## the transition state for diffusion of S into the stepped Rh(211) surface, 1.4 S atoms/nm², between its most stable site on the surface and that up to 2.15 Å deep
rev-vdW-DF2 results
remark: the saddle leads to a state with a displaced host atom
height of S above the clean surface's top atoms: -1.09 Å
distance from S to the nearest Rh: 2.13 Å
Bader charge of S: -0.23 e